Simulation summary

compound & symmetry & case & method & remark & result \\
\hline
tetragonal FeNb$_{5}$ & P4/mmm, No. 123 & +1.6% equibiaxial strain in (001), other strain components zero & MACE-MPA-0 (machine-learned potential) & - & energy relative to the unstrained cell 10.58 meV/atom; mean in-plane stress, positive in tension 5.962 GPa \\
columbium & - & uniaxial strain ∥ [001]: -1.5% & PET-MAD-S 1.6 (machine-learned potential) & - & energy relative to the unstrained cell 1.117 meV/atom; uniaxial stress, positive in tension -1.232 GPa \\
orthorhombic HgBaSe$_{2}$ & Amm2, No. 38 & uniaxial strain ∥ [100]: -1% & PET-MAD-S 1.6 (machine-learned potential) & - & energy relative to the unstrained cell 0.480 meV/atom; uniaxial stress, positive in tension -0.481 GPa \\
Ga3Al2AsSb4 & Imm2 & -0.75% uniaxial strain along [010] & PET-OMat-S (machine-learned potential) & - & energy relative to the unstrained cell 0.390 meV/atom; uniaxial stress, positive in tension -0.582 GPa \\
monoclinic CaSr$_{3}$Se$_{8}$ & P2, No. 3 & uniaxial strain ∥ [001]: +0.8% & PET-MAD-S 1.6+D3(BJ) (machine-learned potential) & - & energy relative to the unstrained cell 0.138 meV/atom; uniaxial stress, positive in tension 0.198 GPa \\
trigonal mercury(II) telluride & P3$_{2}$21, No. 154 & under biaxial strain of -1% in the (11$\bar{2}$0) plane & PET-OMAD-S (machine-learned potential) & - & energy relative to the unstrained cell 1.105 meV/atom; mean in-plane stress, positive in tension -0.579 GPa \\
trigonal B$_{3}$PAsSb & P3m1, No. 156 & uniaxial strain ∥ [0001]: +0.8% & r2SCAN & - & energy relative to the unstrained cell 0.906 meV/atom; uniaxial stress, positive in tension 2.576 GPa \\
cubic calcium indium oxide & Fd$\bar{3}$m, No. 227 & under biaxial strain of -2.4% in the (001) plane & r2SCAN & - & energy relative to the unstrained cell 6.085 meV/atom; mean in-plane stress, positive in tension -2.917 GPa \\
rhombohedral Zn$_{5}$S$_{2}$Se$_{2}$Te & R3m, No. 160 & under biaxial strain of +3% in the (10$\bar{1}$0) plane & MACE-MPA-0 (machine-learned potential) & - & energy relative to the unstrained cell 12.88 meV/atom; mean in-plane stress, positive in tension 2.853 GPa \\
tetragonal AlGaN$_{2}$ & P4/nmm, No. 129 & under biaxial strain of +1.6% in the (001) plane & PBEsol & - & energy relative to the unstrained cell 5.296 meV/atom; mean in-plane stress, positive in tension 6.148 GPa \\
cubic InLaF$_{6}$ & Fm$\bar{3}$m, No. 225 & under biaxial strain of +1% in the (001) plane & PBEsol & - & energy relative to the unstrained cell 2.598 meV/atom; mean in-plane stress, positive in tension 1.916 GPa \\
NbPtGa & F-43m & +2% uniaxial strain along [001], other dimensions held & r2SCAN & - & energy relative to the unstrained cell 5.139 meV/atom; uniaxial stress, positive in tension 4.741 GPa \\
monoclinic In$_{4}$NSbPAs & Cm, No. 8 & uniaxial ε_[010] = +1.5%, ε$_{⊥}$ = 0 & PBEsol & - & energy relative to the unstrained cell 1.598 meV/atom; uniaxial stress, positive in tension 1.419 GPa \\
Ag2TeI4 & I4/m & +1.6% biaxial strain in the (100) plane, other dimensions held & r2SCAN+D3(BJ)-ATM & - & energy relative to the unstrained cell 2.045 meV/atom; mean in-plane stress, positive in tension 0.545 GPa \\
tetragonal Rb$_{2}$Ca$_{2}$SbBi & P4mm, No. 99 & uniaxial strain ∥ [100]: +3% & r2SCAN+D4 & - & energy relative to the unstrained cell 3.823 meV/atom; uniaxial stress, positive in tension 0.980 GPa \\
monoclinic Ag$_{2}$SiS$_{3}$ & Cc, No. 9 & uniaxial strain ∥ [010]: -1% & r2SCAN & - & energy relative to the unstrained cell 0.399 meV/atom; uniaxial stress, positive in tension -0.587 GPa \\
tetragonal AgMgRbTe$_{2}$ & I$\bar{4}$m2, No. 119 & uniaxial strain ∥ [001]: +1% & mBEEF & - & energy relative to the unstrained cell 0.275 meV/atom; uniaxial stress, positive in tension 0.298 GPa \\
cubic PdCaF$_{6}$ & Fm$\bar{3}$m, No. 225 & under biaxial strain of +1% in the (111) plane & r2SCAN & - & energy relative to the unstrained cell 0.460 meV/atom; mean in-plane stress, positive in tension 0.416 GPa \\
cubic AlIrMnTa & F$\bar{4}$3m, No. 216 & uniaxial strain ∥ [111]: -0.75% & LAK & - & energy relative to the unstrained cell 0.994 meV/atom; uniaxial stress, positive in tension -2.883 GPa \\
vulcanite cupric telluride & Pmmn, No. 59 & under biaxial strain of +3% in the (001) plane & HSE06+D3(BJ) & doubtful & energy relative to the unstrained cell 12.93 meV/atom \\
cubic gallium mononitride & - & uniaxial strain ∥ [111]: -3% & WC & - & energy relative to the unstrained cell 11.85 meV/atom; uniaxial stress, positive in tension -10.42 GPa \\
rhombohedral Al$_{2}$InScN$_{4}$ & R$\bar{3}$m, No. 166 & -3.6% equibiaxial strain in (0001), other strain components zero & r2SCAN & - & energy relative to the unstrained cell 53.99 meV/atom; mean in-plane stress, positive in tension -25.36 GPa \\
rhombohedral In$_{5}$N$_{4}$P & R3m, No. 160 & uniaxial strain ∥ [0001]: -2.25% & PET-OMat-S (machine-learned potential) & - & energy relative to the unstrained cell 4.702 meV/atom; uniaxial stress, positive in tension -3.668 GPa \\
cubic perovskite barium zirconium oxide & - & uniaxial strain ∥ [001]: -2% & PET-MAD-S 1.6+D3(BJ) (machine-learned potential) & - & energy relative to the unstrained cell 5.801 meV/atom; uniaxial stress, positive in tension -6.489 GPa \\
monoclinic TiCs$_{2}$F$_{4}$Cl$_{2}$ & C2/m, No. 12 & under biaxial strain of -0.8% in the (001) plane & PBEsol & - & energy relative to the unstrained cell 0.331 meV/atom; mean in-plane stress, positive in tension -0.249 GPa \\
rhombohedral SnZn$_{2}$SiO$_{6}$ & R3, No. 146 & under biaxial strain of +1.2% in the (11$\bar{2}$0) plane & r2SCAN+rVV10 & - & energy relative to the unstrained cell 3.328 meV/atom; mean in-plane stress, positive in tension 4.493 GPa \\
tetragonal Ga$_{3}$InP$_{2}$Sb$_{2}$ & P$\bar{4}$m2, No. 115 & -3% equibiaxial strain in (001), other strain components zero & PBEsol & - & energy relative to the unstrained cell 21.30 meV/atom; mean in-plane stress, positive in tension -4.803 GPa \\
tetragonal Ga$_{2}$S$_{2}$Te & I4$_{1}$md, No. 109 & uniaxial strain ∥ [100]: +3% & PBEsol & - & energy relative to the unstrained cell 3.655 meV/atom; uniaxial stress, positive in tension 1.546 GPa \\
cubic barium silicide & - & uniaxial strain ∥ [001]: +1% & vdW-DF3-opt2 & - & energy relative to the unstrained cell 0.440 meV/atom; uniaxial stress, positive in tension 0.571 GPa \\
ZnCdSn3O8 & Cm & +1.5% uniaxial strain along [010] & PBEsol+D3(BJ) & - & energy relative to the unstrained cell 2.024 meV/atom; uniaxial stress, positive in tension 3.329 GPa \\
tetragonal Al$_{2}$SiTe & I$\bar{4}$2d, No. 122 & shear strain of +2.25% between the [001] and [100] directions & r2SCAN & - & energy relative to the unstrained cell 1.730 meV/atom; shear stress 0.933 GPa \\
half-Heusler NiYSb & - & under biaxial strain of -3.6% in the (001) plane & PBEsol & - & energy relative to the unstrained cell 43.38 meV/atom; mean in-plane stress, positive in tension -9.951 GPa \\